Relaxed structures from a DFT study of the aqueous cleavage of the Si-N bond of Si(CH3)3-NHSiH3 (a cluster model of SiCN) by H3PO4 with H3O⁺; 3 further explicit waters, its parts already together

They can include metastable forms and fragments. Learned potentials proposed many of the starting structures.

The reactants' complex (3 C, 25 H, 1 N, 8 O, 1 P and 2 Si atoms, charge +1, singlet), relaxed in B3LYP-D4 in a continuum of water:
40
pbc="F F F"
C -0.497 3.063 1.198
Si 0.489 1.539 1.581
C -0.498 0.201 2.403
C 2.099 1.889 2.433
N 0.963 0.822 -0.063
Si 1.662 1.857 -1.379
O -1.09 -0.592 -1.278
P -1.013 -2.085 -1.207
O -2.382 -2.815 -1.228
O -0.275 -2.722 -2.441
O -0.292 -2.582 0.103
O 2.199 -1.738 0.165
O -3.231 0.755 -0.22
O -4.3 -1.711 0.026
O 2.302 -2.133 -2.557
H -1.361 2.827 0.559
H -0.876 3.496 2.139
H 0.112 3.833 0.698
H 0.104 -0.713 2.524
H -1.397 -0.046 1.819
H -0.817 0.537 3.404
H 1.905 2.284 3.444
H 2.695 2.636 1.885
H 2.698 0.97 2.534
H 0.664 -2.278 0.213
H 0.553 2.682 -1.892
H 2.186 0.937 -2.407
H 2.731 2.677 -0.778
H 0.12 0.341 -0.476
H -3.172 -2.376 -0.72
H 0.7 -2.488 -2.529
H 2.866 -2.146 0.738
H 2.454 -1.938 -0.765
H 1.602 0.017 0.119
H -2.428 0.357 -0.632
H -3.621 1.314 -0.909
H -5.141 -1.804 -0.448
H -4.057 -0.748 -0.038
H 2.497 -1.306 -3.029
H 2.846 -2.812 -2.989

The products' complex (3 C, 25 H, 1 N, 8 O, 1 P and 2 Si atoms, charge +1, singlet), relaxed in B3LYP-D4 in a continuum of water:
40
pbc="F F F"
C 3.745 -0.542 -0.657
Si 2.488 0.536 0.185
C 3.127 1.343 1.728
C 1.726 1.768 -0.978
N -1.899 1.551 -0.695
Si -3.652 1.068 -0.555
O -0.592 -0.832 -0.966
P 0.156 -1.444 0.179
O 0.89 -2.765 -0.21
O -0.756 -1.821 1.392
O 1.251 -0.5 0.75
O -0.438 -4.33 -1.752
O -0.87 2.476 1.791
O -2.332 -2.454 -2.317
O -1.775 0.08 2.776
H 3.306 -1.049 -1.532
H 4.595 0.068 -1.007
H 4.133 -1.311 0.03
H 3.946 2.039 1.483
H 3.513 0.596 2.441
H 2.328 1.918 2.225
H 1.269 1.276 -1.85
H 0.954 2.365 -0.468
H 2.504 2.459 -1.343
H -1.527 1.989 0.179
H -4.391 2.28 -0.156
H -4.042 0.579 -1.89
H -3.687 0.013 0.471
H -1.5 -0.011 3.702
H -1.308 0.693 -0.862
H -1.426 0.957 2.483
H -1.166 -1.046 1.927
H -1.191 -3.748 -2.036
H 0.046 -4.543 -2.566
H 0.381 -3.402 -0.836
H -1.717 2.209 -1.464
H -1.788 -1.794 -1.823
H -3.141 -2.558 -1.793
H -1.253 3.272 2.192
H 0.092 2.611 1.824
